Calculated properties

Compound, Symmetry, Functional, Remark, Energy of mixing from Pb4SSe2Te and Sn4SSe2Te in the Pmmm structure [meV/atom]
orthorhombic Pb3SnSSe2Te, Pmmm, PET-OMat-S (machine-learned potential), doubtful: the cell and its end members may not have kept one structure, -1.284
orthorhombic PbSn3SSe2Te, Pmmm, PET-OMat-S (machine-learned potential), doubtful: the cell and its end members may not have kept one structure, -2.986